First-principles data

r2SCAN gives RhAuZn4 (#71) an electronic density of states N(EF) with SO coupling of 0.24 per eV per atom. r2SCAN gives LiBaUN3 (#11) a number of electrons in occupied 2p states per N atom of 4.0 and an occupied N 2p band center relative to the valence band maximum of -2.10 eV. HSE06 gives Ba2TbInS5 (Cmc21) (remark: 4f levels left out) a calculated minimum direct band gap of 2.70 eV. r²SCAN+rVV10 predicts that C10H14N4O2 (#9) has an energy separation between the two highest valence bands of 0.00 eV. r²SCAN+U predicts that ZnVO3 (P-1) has a hull distance of 104 meV per atom and a D_calc of 3.99 g/cm3. r2SCAN gives U2Tc3Si5 (P4/mnc) an elastic constant C11 of 302 GPa, an elastic constant C12 of 103 GPa, an elastic constant C13 of 103 GPa, an elastic constant C33 of 251 GPa, an elastic constant C44 of 53.6 GPa and an elastic constant C66 of 108 GPa. r2SCAN predicts that Cu2O(SeO4) (#12) has an effective hole mass along a direction tilted 3° from the normal to the b–c plane of 11 m_e, an effective mass of holes in the b direction of 14 m_e and a hole band mass in a direction inclined at 3° to [001] of 26 m_e. r²SCAN+rVV10 predicts that K5SbO4Br2 (#38) has an electron effective mass along the b axis of 0.54 m_e, a c-axis electron effective mass of 0.58 m_e and an electron effective mass me* along the a direction of 0.64 m_e.